crystal & symmetry & system & lab value & theory & remark & result \\
\hline
monoclinic AlLaSSe & Pm, no. 6 & - & - & WC & - & V/N 23.0 A^3/atom \\
monoclinic AlLuO$_7$Si$_2$ & C2, no. 5 & - & - & BLYP & doubtful & orientationally averaged effective hole mass (harmonic average) 2.916 m_e \\
tetragonal GeO$_4$Zr & I$\bar{4}$m2, no. 119 & - & GeO4Zr (I41/a): bulk modulus 238 GPa & DFT-PBEsol & - & K$_0$ 180 GPa \\
cubic Nb$_2$TaTi & Fm$\bar{3}$m, no. 225 & constrained to the TiTaMo$_2$ lattice & - & DFT-PBEsol & - & lowest zone-center optical phonon frequency (negative if imaginary) 161.3 cm⁻¹ \\